According to DFT (r2SCAN), vacancy-assisted cadmium migration in cubic AlIr [Pm-3m, cubic] (substitutional on the Al site, paired with V_Al) (remark: this method missed its lab check; the ideal crystal is unstable in this method) has an activation energy of diffusion at a fixed vacancy concentration of 2.49 eV.
At the HSE06-D3(BJ)//r2SCAN+rVV10 level, the etch step (*O)3Si(CH3) + HF(g) + NH3(g) → (*O)3SiF + CH4(g) + NH3(g) (HF replacing CH3, with NH3 as the proton's relay) on α-cristobalite SiO$_{2}$(101) at 4.9 Si-CH$_{3}$ groups/nm² (lateral cell size: 1.63 nm²) shows a calculated initial thin-slab band gap including surface states of 7.36 eV, an energy of the highest occupied state of the initial slab, referenced to vacuum of -8.14 eV, an E$_{LUMO}$ (slab, before reaction, vs. vacuum) of -0.78 eV, a calculated gap between the highest occupied and lowest unoccupied levels of the thin slab at the TS, including surface states of 5.41 eV, a calculated HOMO–LUMO gap of the thin slab after the step (including surface states, any gaseous product removed) of 7.51 eV and an E$_{HOMO}$ − E$_{vac}$ of the slab (after the step, any gaseous product desorbed) of -8.33 eV.
According to PBE0-D3(BJ)//ωB97X-D3(BJ), the reactant complex of the gas-phase protolysis Ru(Me-amd)2(CO)2 + HCOOH → Ru(Me-amd)(HCOO)(CO)2 + HMe-amd (singlet; HMe-amd: N,N'-dimethylacetamidine, Me-amd: N,N'-dimethylacetamidinate) (remark: not checked against measurements) has a H − H(separated reactants) at 298 K of -49.0 kJ mol⁻¹.
At the optB88-vdW//rev-vdW-DF2 level, the reaction dmap* → CH3CHCH2N(CH3)CH3* + O* on Al-terminated Ni2Al3(10-11) (dmap: 1-dimethylamino-2-propoxide) (remark: not checked against measurements) shows a reaction energy E$_{rxn}$, non-interacting separate adsorbates of -1.67 eV.
According to r2SCAN+rVV10, the band of the C-H stretch of CH bonded to two C (one mode per cell) at the reacting site before the step C5H5* + H* → CpH (earlier: CpH dissociates at a bond to H) on bare Ru(0001) (1.0 nm² cell) (remark: not checked against measurements) has an integrated IR absorption intensity per cell, polarised along the surface normal of 0.6 km/mol.
According to r2SCAN with half a core hole, an O atom (neighbours Zn at 1.98 Å (which has 4 O), In at 2.15 Å (5 O), In at 2.20 Å (5 O), In at 2.27 Å (6 O)) in amorphous oxide with a metal composition of In:Ga:Zn = 2:1:3 (undefected host, quenched structure no. 5, broadening width 1 eV, energies corrected to reproduce the experimental peak in ZnO) (remark: not checked against measurements; a learned potential made the glass) has an O K-edge absorption cross section at the 1st of 5 peaks of 1.25 Mb, an O K-edge XAS intensity at the top of peak 2 of 5 (as a cross section) of 0.86 Mb, an O K-edge XANES peak cross-section (peak 3 of 5) of 0.79 Mb, an oxygen K-edge X-ray absorption cross section at peak 4 of 5 of 0.51 Mb and an oxygen K-edge X-ray absorption cross section at peak 5 of 5 of 0.42 Mb.
At the DFT (r2SCAN) level, a pair made of an indium substitutional on hafnium and a titanium substitutional on hafnium in monoclinic hafnia (defect charge of -1) (remark: such values missed their lab check, which had only other elements) shows a Hf 4f initial-state CLS (binding-energy scale, perfect-crystal reference) of one atom at a distance of 3.1 Å from the defect centre of -0.14 eV and a Hf 4f initial-state CLS (binding-energy scale, perfect-crystal reference) of one atom at a distance of 4.3 Å from the defect centre of -0.25 eV.
At the DFT (r2SCAN) level, a Zn atom (bonded to 4 O; 2.43 Å from the defect) at an O vacancy with one H 2.3 Å away (charge -1; as H on metal; the missing O was bonded to 1 In and 3 Zn; the metals nearest to the vacant site are In at 1.5 Å, Zn at 1.7 Å, Zn at 1.9 Å, Zn at 2.4 Å and Zn at 3.4 Å) in amorphous In-Zn-O with In:Zn = 1:1 (remark: not checked against measurements; a learned potential made the glass; it may ionize in a larger cell; metals trap two of the electrons, and in HSE06 such forms are almost never as stable as charge +1; without the cell's charged background, about 0.2 eV higher per unit of positive charge; with the core hole its sign may differ) shows an initial-state contribution to the Zn 1s binding energy shift from the average over Zn atoms in the defect-free film of 0.48 eV and a Zn 1s binding energy shift in the initial-state approximation, relative to the same atom without the defect of 0.29 eV.
According to r2SCAN+rVV10 with HSE06 band edges, a bromine substitutional on sulfur in 3R-molybdenum disulphide (Wyckoff 3a site, 3-fold coordinated by Mo, mean neighbour distance 2.40 Å) (remark: such peaks were too low in GaN; this method missed its lab check on levels) has a luminescence peak if a centre of charge 0 captures a hole radiatively of 0.89 eV.
At the optB88-vdW on rev-vdW-DF2 geometries level, an ordered monolayer of the thiol C18H38S (R-SH → RS* + H*, R = octadecyl, H* on a surface anion) on uncovered (110) surface of GeO$_{2}$ with the rutile structure (1-molecule cell, 2.8 molecules/nm²) (remark: not checked against measurements; sensitive to the slab's thickness) shows a grafting energy per molecule from the vapour onto the ungrafted surface (favourable when negative) of -3.58 eV.
According to optB88-vdW//rev-vdW-DF2, SiCl3N(C(CH3)(NCH(CH3)2))(CH(CH3)2) adsorbed on Ni/Si-terminated NiSi(010) (axes b < a < c) (remark: the same calculation in rev-vdW-DF2 missed its lab check; a lower, chelated state may have been missed) has an adsorption energy ΔE$_{ads}$ (exothermic negative) of -1.42 eV and a formation energy relative to CH$_{4}$(g), NH$_{3}$(g), SiH$_{4}$(g), HCl(g) and H$_{2}$(g) of 2.11 eV.
According to rev-vdW-DF2, the reaction CH3CH(CH3)OH* → CH3C(CH3)OH* + H* on Mo(110) precovered with 1.7 C6H6 per nm² (1.75 nm² cell) (remark: this method missed its lab check on clean surfaces' barriers) has a forward activation barrier from the adsorbed reactant of 0.94 eV.